Computed values

## ScPb2SbO6 [Imm2], -2.4% biaxial strain in the (100) plane
GLLB-SC results
calculated band gap: 4.8 eV